Formula	Case	Functional	Remark	Result
hydroxyl-covered monoclinic ZrO2(-111) with a bridging OH density of 4.5 × 10¹⁴ cm⁻²	surface O atom (bonded to H and Zr, and to In of the adsorbate; 0.4 Å above the adsorbate-free surface's top heavy atom) beside intact adsorbed InMe3, coverage 0.75 × 10¹⁴ cm⁻²	r2SCAN ΔSCF on r2SCAN+rVV10 geometries	its lab check passed, but had no case like this; a bond of the surface opens	BE(O 1s) relative to E_vac of the surface prior to adsorption (single-line experimental calibration) 536.09 eV; O 1s binding energy shift relative to the substrate peak 1.43 eV; initial-state O 1s chemical shift referenced to the substrate signal 0.44 eV; O 1s core-level shift from the substrate line (final-state part only) 0.99 eV
bare Cu(111) slab	O atom (in C4CoO4; bonded to C; O-C 1.14 Å; one of 2 alike) of reacted Co2(CO)8 (split into 2 × C4CoO4 (on Cu)), coverage 1.14 × 10¹⁴ cm⁻²	PBEsol ΔSCF on r2SCAN+rVV10 geometries	its lab check passed, but had no case like this; other products may be lower; a charge-transfer final state, so the main line may lie higher	BE(O 1s) relative to the Fermi edge with single-line experimental calibration 533.16 eV
bare Ta(110)	O atom (in CO; bonded to C, and to 2 Ta of the surface) of the adsorbed product of the step W(CO)5* → W(CO)4* + CO* (earlier: W(CO)6 dissociates at its bond to CO), coverage 0.81 per nm²	r2SCAN ΔSCF on r2SCAN+rVV10 geometries	its lab check passed, but had no case like this; the product may have lower forms	BE(O 1s) relative to the Fermi edge with single-line experimental calibration 531.52 eV
bare Mo(110) slab	O atom (bonded to C and Hf) of intact adsorbed Hf(OEt)4, coverage 0.65 × 10¹⁴ cm⁻²	r2SCAN ΔSCF on r2SCAN+rVV10 geometries	its lab check passed, but had no case like this	BE(O 1s) relative to the Fermi edge with single-line experimental calibration 531.38 eV
β-Si3N4(10-10) surface with 4.5 NH2 and 4.5 NH groups per nm²	O atom (in CHO2; bonded to C; accepting an H bond from N) of the adsorbed product of the step NH2* + HCOOH → O2CH* + NH3, coverage 0.76 × 10¹⁴ cm⁻²	PBEsol ΔSCF on r2SCAN+rVV10 geometries	its lab check passed, but had no case like this; the product may have lower forms; less sure, as electrons probably drifted into a level that the hole pulls down	BE(O 1s) relative to E_vac of the surface prior to adsorption (single-line experimental calibration) 536.58 eV
hydroxylated (0001) surface of wurtzite ZnO with 5.6 bridging OH groups per nm²	surface O atom (bonded to 2 Zn, and to Sn of the adsorbate; 0.2 Å above the adsorbate-free surface's top heavy atom) beside the adsorbed product of the step O-H* + Sn(OMe)4 → O-Sn(OMe)3* + MeOH, coverage 0.92 × 10¹⁴ cm⁻²	HSE06 ΔSCF on r2SCAN+rVV10 geometries	its lab check passed, but had no case like this; the slab has an unscreened polarization field; the slab's own field lowers the top's lines by roughly 0.2 eV against the substrate's; the product may have lower forms	BE(O 1s) relative to E_vac of the surface prior to adsorption (single-line experimental calibration) 532.69 eV; O 1s binding energy shift relative to the substrate peak -0.43 eV
bare Cu2O(111) surface	surface O atom (bonded to 3 Cu, and to Ga of the adsorbate; 0.3 Å below the adsorbate-free surface's top heavy atom) beside reacted GaMe3 (split into C2H6Ga (on O) and CH3O (with O from the slab, with no bond to the surface)), coverage 0.81 × 10¹⁴ cm⁻²	HSE06 ΔSCF on r2SCAN+rVV10 geometries	its lab check passed, but had no case like this; another termination may be more stable; the surface is metastable, as it has a lower form; includes a rearrangement of the slab; other products may be lower	BE(O 1s) relative to E_vac of the surface prior to adsorption (single-line experimental calibration) 535.67 eV; O 1s binding energy shift relative to the substrate peak 0.00 eV
bare AlN(10-10) surface	O atom (bonded to C; one of 2 alike) of intact adsorbed W(CO)6, coverage 1.08 × 10¹⁴ cm⁻²	r2SCAN ΔSCF on r2SCAN+rVV10 geometries	its lab check passed, but had no case like this; at best metastable, as a reacted form is lower; a bond of the surface opens	BE(O 1s) relative to E_vac of the surface prior to adsorption (single-line experimental calibration) 537.02 eV
β-Ga2O3 (010) surface without adsorbates	surface O atom (bonded to 3 Ga; 0.1 Å above the adsorbate-free surface's top heavy atom) beside intact adsorbed acetylacetone (enol), coverage 0.73 × 10¹⁴ cm⁻²	r2SCAN ΔSCF on r2SCAN+rVV10 geometries	its lab check passed, but had no case like this; the surface is metastable, as it has a lower form; at best metastable, as a reacted form is lower; a bond of the surface opens	BE(O 1s) relative to E_vac of the surface prior to adsorption (single-line experimental calibration) 536.40 eV; O 1s binding energy shift relative to the substrate peak 0.06 eV; initial-state O 1s chemical shift referenced to the substrate signal 0.24 eV; O 1s core-level shift from the substrate line (final-state part only) -0.18 eV
α-cristobalite SiO2(101) with 4.9 single silanols per nm²	O atom (in C3H9O2Si; bonded to C and Si; accepting an H bond from O; one of 2 alike) of the adsorbed product of the step O-H* + SiMe(OMe)3 → O-SiMe(OMe)2* + MeOH, coverage 0.61 per nm²	HSE06 ΔSCF on r2SCAN+rVV10 geometries	its lab check passed, but had no case like this; the product may have lower forms	BE(O 1s) relative to E_vac of the surface prior to adsorption (single-line experimental calibration) 538.43 eV; O 1s binding energy shift relative to the substrate peak 0.48 eV
bare Co(0001) slab	O atom (bonded to 2 O) of intact adsorbed O3, coverage 1.19 × 10¹⁴ cm⁻²	r2SCAN ΔSCF on r2SCAN+rVV10 geometries	at best metastable, as a reacted form is lower	BE(O 1s) relative to the Fermi edge with single-line experimental calibration 532.59 eV
hydroxyl-terminated α-Al2O3(0001) at a bridging OH coverage of 15.3 nm⁻²	surface O atom (bonded to 2 Al, and to Al of the adsorbate; accepting an H bond from O; level with the adsorbate-free surface's top heavy atom) beside the adsorbed product of the step O-AlMe(OiPr)* + O3 → O-AlMe(OCMe2-OOOH)* (earlier: AlMe2(OiPr) monomer binds at O-H and loses Me as CH4), coverage 0.73 × 10¹⁴ cm⁻²	HSE06 ΔSCF on r2SCAN+rVV10 geometries	its lab check passed, but had no case like this; the product may have lower forms	BE(O 1s) relative to E_vac of the surface prior to adsorption (single-line experimental calibration) 533.86 eV; O 1s binding energy shift relative to the substrate peak -0.30 eV
HfO2/SiO2 (both amorphous) between (001)-oriented TiN electrodes with O added at an areal density of 1.7 nm⁻²	O atom (bonded to 2 Si at 1.59 to 1.66 Å with an angle of 166°; 2.2 Å from the defect's centre; 4.0 Å into the amorphous SiO2 from the electrode's outer plane) at an O vacancy (2.0 Å into the amorphous SiO2 from the electrode's outer plane) in a stack	PBEsol ΔSCF on r2SCAN geometries	atoms' shifts narrowly missed their lab check; one small model of the interface; the stack has a lower, rebuilt form; the oxide's binding energies are probably too high	O 1s XPS peak position in binding energy (E_F = 0, calibrated to one measured peak) 531.57 eV
hydroxylated hexagonal La2O3(0001), with 10.0 OH per nm²	surface O atom (bonded to 3 La, and to Al of the adsorbate; 0.7 Å below the adsorbate-free surface's top heavy atom) beside the adsorbed product of the step O-H* + AlEt3 → O-AlEt2* + C2H6, coverage 0.83 per nm²	HSE06 ΔSCF on r2SCAN+rVV10 geometries	its lab check passed, but had no case like this; one of several forms of this termination; the surface is metastable, as it has a lower form; the product may have lower forms; a little less sure, as it converged slowly	BE(O 1s) relative to E_vac of the surface prior to adsorption (single-line experimental calibration) 532.69 eV
bare Pt(111) slab	O atom (in C6H5CoO; bonded to C) of the adsorbed product of the step CoCp(CO)2 → Co(C5H5)(CO)* + CO*, coverage 0.94 × 10¹⁴ cm⁻²	RPBE ΔSCF on r2SCAN+rVV10 geometries	its lab check passed, but had no case like this; not fully relaxed in its magnetic state; the product may have lower forms	BE(O 1s) relative to the Fermi edge with single-line experimental calibration 531.06 eV
bare Ge(100) in the p(2×2) buckled-dimer reconstruction	O atom (in CO; bonded to C) of reacted W(CO)6 (split into C5O5W (on Ge) and CO (on Ge)), coverage 0.78 × 10¹⁴ cm⁻²	HSE06 ΔSCF on r2SCAN+rVV10 geometries	its lab check passed, but had no case like this; other products may be lower; less sure, as electrons probably drifted into a level that the hole pulls down	BE(O 1s) relative to E_vac of the surface prior to adsorption (single-line experimental calibration) 538.37 eV
clean anatase TiO2(101) surface	O atom (bonded to H and C; donating an H bond to O) of intact adsorbed EtCOOH, coverage 0.86 × 10¹⁴ cm⁻²	PBEsol ΔSCF on r2SCAN+rVV10 geometries	-	BE(O 1s) relative to E_vac of the surface prior to adsorption (single-line experimental calibration) 538.89 eV; O 1s binding energy shift relative to the substrate peak 3.22 eV
clean monoclinic HfO2(001) surface	surface O atom (bonded to 2 Hf, and to Hf of the adsorbate; level with the adsorbate-free surface's top heavy atom; one of 2 alike) beside intact adsorbed Hf(NMe2)4, coverage 0.95 × 10¹⁴ cm⁻²	HSE06 ΔSCF on r2SCAN+rVV10 geometries	its lab check passed, but had no case like this; the surface is metastable, as it has a lower form; partly dissociated, with a bond stretched by over 18%; includes a rearrangement of the slab	BE(O 1s) relative to E_vac of the surface prior to adsorption (single-line experimental calibration) 535.60 eV; O 1s binding energy shift relative to the substrate peak -0.45 eV
dimerized (100) surface of Si0.5Ge0.5 with (2×1) periodicity and one chlorine atom adsorbed on each dimer atom	O atom (bonded to O, and to Si of the surface; O-O 1.51 Å, O-surface Si 1.66 Å) of intact adsorbed O2, coverage 0.82 × 10¹⁴ cm⁻²	HSE06 ΔSCF on r2SCAN+rVV10 geometries	one random arrangement of the alloy; at best metastable, as a reacted form is lower; a bond of the surface opens; less sure, as electrons probably drifted into a level that the hole pulls down	BE(O 1s) relative to E_vac of the surface prior to adsorption (single-line experimental calibration) 537.88 eV
clean c-TaN(100) with a distorted structure	O atom (bonded to C and Si, and to Ta of the surface; O-C 1.44 Å, O-Si 1.70 Å, O-surface Ta 2.23 Å) of intact adsorbed Si(OEt)4, coverage 0.65 × 10¹⁴ cm⁻²	RPBE ΔSCF on r2SCAN+rVV10 geometries	its lab check passed, but had no case like this; the thin slab distorts; the surface is metastable, as it has a lower form; the slab is probably too thin, so it may be 0.4 eV off; the hole is probably overscreened in this small cell	BE(O 1s) relative to the Fermi edge with single-line experimental calibration 533.84 eV
adsorbate-free Y2O3(111) in the bixbyite structure	surface O atom (bonded to H and 3 Y; 0.2 Å above the adsorbate-free surface's top heavy atom) beside reacted HCl (split into Cl (on Y) and H (on O)), coverage 0.52 × 10¹⁴ cm⁻²	r2SCAN ΔSCF on r2SCAN+rVV10 geometries	its lab check passed, but had no case like this; other products may be lower	BE(O 1s) relative to E_vac of the surface prior to adsorption (single-line experimental calibration) 536.46 eV; O 1s binding energy shift relative to the substrate peak 2.65 eV; initial-state O 1s chemical shift referenced to the substrate signal 1.26 eV; O 1s core-level shift from the substrate line (final-state part only) 1.39 eV
OH-terminated amorphous InGaZnO4 (6.9 OH nm⁻²)	surface O atom (bonded to Zn and Ga, and to Al of the adsorbate; 1.0 Å below the adsorbate-free surface's top heavy atom) beside the adsorbed product of the step O-H* + O-AlMe(OiPr)* → (O)2Al(OiPr)* + CH4 (earlier: AlMe2(OiPr) monomer binds at O-H and loses Me as CH4), coverage 0.86 × 10¹⁴ cm⁻²	HSE06 ΔSCF on r2SCAN+rVV10 geometries	its lab check passed, but had no case like this; one small patch, and a learned potential made the glass; the surface is metastable, as it has a lower form; the product may have lower forms	BE(O 1s) relative to E_vac of the surface prior to adsorption (single-line experimental calibration) 535.30 eV; O 1s binding energy shift relative to the substrate peak 0.76 eV
amorphous HfO2 between TiN(001) electrodes	O atom (bonded to 3 Hf at 1.99 to 2.19 Å; 2.2 Å from the defect's centre; 3.6 Å into the amorphous HfO2 from the electrode's outer plane) at interstitial F (1.7 Å into the amorphous HfO2 from the electrode's outer plane) in a stack	r2SCAN ΔSCF	atoms' shifts narrowly missed their lab check; one small model of the interface; the stack has a lower, rebuilt form; includes a wider rearrangement of the stack; atoms move off their sites; the oxide's binding energies are probably too high	O 1s XPS peak position in binding energy (E_F = 0, calibrated to one measured peak) 530.95 eV
bare Ni(111)	O atom (in CO; bonded to C) of reacted Mo(CO)6 (split into C5MoO5 (on Ni) and CO (on Ni)), coverage 1.20 per nm²	PBEsol ΔSCF on r2SCAN+rVV10 geometries	its lab check passed, but had no case like this; other products may be lower	BE(O 1s) relative to the Fermi edge with single-line experimental calibration 530.81 eV
amorphous Ta2O5 with 4.7 OH per nm²	surface O atom (bonded to H and Ta, and to Ta of the adsorbate; level with the adsorbate-free surface's top heavy atom) beside the adsorbed product of the step O-H* + O-Ta(NMe2)4* → (O)2Ta(NMe2)3* + HNMe2 (earlier: Ta(NMe2)5 binds at O-H and loses NMe2 as HNMe2), coverage 0.79 per nm²	HSE06 ΔSCF on r2SCAN+rVV10 geometries	its lab check passed, but had no case like this; one small patch, and a learned potential made the glass; the surface is metastable, as it has a lower form; the product may have lower forms	BE(O 1s) relative to E_vac of the surface prior to adsorption (single-line experimental calibration) 537.15 eV; O 1s binding energy shift relative to the substrate peak 1.83 eV
SiO2 (amorphous) on Ga2O3(001) (β phase)	mean line of the regular O atoms inside the β-Ga2O3 in a stack	r2SCAN ΔSCF on HSE06 geometries	one small model of the interface	core-level O 1s binding energy (from the valence band maximum of β-Ga2O3, calibrated to one measured line) 528.76 eV
Si(100)-(2×1), with one H on each dimer atom	O atom (in C5H7NiO2; bonded to C and Ni; one of 2 alike) of the adsorbed product of the step Si-H* + Ni(acac)2 → Si-Ni(acac)* + Hacac, coverage 0.85 per nm²	r2SCAN ΔSCF on r2SCAN+rVV10 geometries	its lab check passed, but had no case like this; the product may have lower forms	BE(O 1s) relative to E_vac of the surface prior to adsorption (single-line experimental calibration) 535.80 eV